Computed values

When a neutral Ga interstitial in InGa4AsSb4 in R3m (30-atom cell, from the pure elements) is calculated with HSE06 (remark: doubtful: it includes the strain energy of another functional's geometry), the formation energy is 1.99 eV.
When V_{Ag}⁰ (site 2 of 3) in PtAg₅ in P4/mmm (24-atom cell, Pt-rich growth conditions) is calculated with SevenNet-0 (machine-learned potential), the formation energy is 0.75 eV.
When Hf_{Ti}⁰ (site 2 of 2) in HfTi₂GeO₈ in Pm (24-atom supercell, elemental reference states) is calculated with MACE-MPA-0 (machine-learned potential) (remark: doubtful), the formation energy is -1.09 eV.
When Cᵢ⁰ in LuFe₄Al₈ in I4/mmm (26-atom supercell, elemental reference states) is calculated with optB88-vdW (remark: doubtful: it includes the strain energy of another functional's geometry), the formation energy is 1.59 eV.
When V_{Hf}⁰ (site 2 of 2) in Hf₃Rh₂NiGa₂Al in Cm (27-atom supercell, elemental reference states) is calculated with r2SCAN+SOC (remark: doubtful: it includes the strain energy of another functional's geometry), the formation energy is 3.64 eV.
When Te_{As}⁰ (site 1 of 3) in Sc₆As₅Te in C2/m (36-atom supercell, elemental reference states) is calculated with WC (remark: doubtful: it includes the strain energy of another functional's geometry), the formation energy is 0.43 eV.
We ran HSE06 on V_{C}⁰ (site 3 of 7) in Hf₄Zr₄C₇N in Cm (48-atom supercell, elemental reference states) (remark: doubtful: it includes the strain energy of another functional's geometry) and found that its formation energy is 1.83 eV.
We ran r2SCAN on Nb_{Bi}⁰ in Ba₂BiNbO₆ in I4/m (40-atom supercell, elemental reference states) and found that its formation energy is -2.85 eV.
We ran HSE06 on a neutral Al-on-Ni antisite in Heusler HfNi2Al in Fm-3m (32-atom cell, from the pure elements) (remark: doubtful: it includes the strain energy of another functional's geometry) and found that its formation energy is 0.82 eV.
We ran PBEsol on Se_{Bi}⁰ in Bi₂InSe₄I in C2/m (24-atom supercell, elemental reference states) and found that its formation energy is 2.01 eV.
We ran SCAN+rVV10 on V_{Be}⁰ (site 1 of 2) in Be₂Cd₂Zn₃S₇ in Cm (42-atom supercell, elemental reference states) (remark: doubtful: it includes the strain energy of another functional's geometry) and found that its formation energy is 4.75 eV.
We ran PET-OMat-S (machine-learned potential) on a neutral Ga-on-Sn antisite in Ag2GaSnSe4 in I-4 (40-atom cell, from the pure elements) and found that its formation energy is -0.83 eV.
We ran PBEsol on Se_{Sn}⁰ (next to 4 Se) in ZrSnSe₂S₂ in P4̄ (24-atom supercell, elemental reference states) and found that its formation energy is 2.09 eV.
We ran HSE06 on Oᵢ⁰ in La₂YPt₂ in P4/mbm (30-atom supercell, elemental reference states) (remark: doubtful: it includes the strain energy of another functional's geometry) and found that its formation energy is -5.70 eV.
We ran MACE-MPA-0 (machine-learned potential) on V_{Mn}⁰ in spinel Yb₂MnSe₄ (28-atom supercell, elemental reference states) and found that its formation energy is 3.77 eV.
When Sb_{Ta}⁰ in Zr₅TaSb₂ in C2/c (32-atom supercell, elemental reference states) is calculated with HSE06 (remark: doubtful: it includes the strain energy of another functional's geometry), the formation energy is -2.21 eV.
We ran vdW-DF2 on a neutral Cd vacancy (next to 1 Se and 3 Te) in Cd3Hg2Se2Te3 in Cm (30-atom cell, from the pure elements) (remark: doubtful: it includes the strain energy of another functional's geometry) and found that its formation energy is 1.26 eV.
We ran SevenNet-l3i5 (machine-learned potential) on V_{B}⁰ in NbBSe in R3̄m (24-atom supercell, elemental reference states) (remark: doubtful: it includes the strain energy of another functional's geometry) and found that its formation energy is 1.31 eV.
We ran PBEsol on a neutral P-on-Al antisite (site 3 of 3) in InAl3P3As in Cm (48-atom cell, from the pure elements) and found that its formation energy is 2.72 eV.
When V_{Zr}⁰ in ZrSc₃N₄ in Pm3̄m (32-atom supercell, elemental reference states) is calculated with PBEsol, the formation energy is 6.36 eV.
We ran r2SCAN on V_{Se}⁰ (site 2 of 2) in CsAg₃Se₂ in C2/m (36-atom supercell, elemental reference states) and found that its formation energy is 1.79 eV.
We ran r2SCAN on Hᵢ⁰ in AlSi₂O₆ in C222 (36-atom supercell, elemental reference states) and found that its formation energy is -1.59 eV.
When In_{Sb}⁰ in Sr₂InSbO₆ in P2₁/c (40-atom supercell, elemental reference states) is calculated with optB88-vdW (remark: doubtful: it includes the strain energy of another functional's geometry), the formation energy is 4.21 eV.
We ran rVV10 on Te_{Se}⁰ (site 1 of 2) in MoSeTe in P3̄m1 (36-atom supercell, elemental reference states) and found that its formation energy is 0.56 eV.
When a neutral S interstitial in TaNb4Se2S2 in C2/m (27-atom cell, from the pure elements) is calculated with PET-OMat-S (machine-learned potential), the formation energy is 3.13 eV.
We ran optPBE-vdW on Ti_{Al}⁰ in Ti₃AlCN in P3̄m1 (48-atom supercell, elemental reference states) (remark: doubtful: it includes the strain energy of another functional's geometry) and found that its formation energy is 1.07 eV.
When Laᵢ⁰ in La₃W₂N₆ in I4/mmm (33-atom supercell, elemental reference states) is calculated with r2SCAN, the formation energy is 4.21 eV.
We ran WC on Zn_{Te}⁰ (next to 2 Cd and 2 Mg) in Mg₂CdZnTe₄ in Pmm2 (32-atom supercell, elemental reference states) (remark: doubtful: it includes the strain energy of another functional's geometry) and found that its formation energy is 3.49 eV.
We ran PET-OMat-S (machine-learned potential) on V_{Zn}⁰ in ZnTiF₆ in P3̄1c (48-atom supercell, elemental reference states) and found that its formation energy is 8.81 eV.
We ran PET-OMat-S (machine-learned potential) on V_{Ti}⁰ in Zn₂TiO₄ in Fd3̄m (28-atom supercell, elemental reference states) and found that its formation energy is 13.16 eV.
We ran optB88-vdW on Cuᵢ⁰ in VPt₂Se₄Te₂ in C2/m (27-atom supercell, elemental reference states) (remark: doubtful: it includes the strain energy of another functional's geometry) and found that its formation energy is 0.61 eV.
We ran r2SCAN on v_{Zn}⁰ (next to 2 V and 10 Zn) in VZn₇ in Fm3̄m (32-atom cell, V-rich growth conditions) (remark: doubtful: the cells may be in different spin or electronic states, so their differences needn't come from the stated change) and found that its formation energy is -0.15 eV.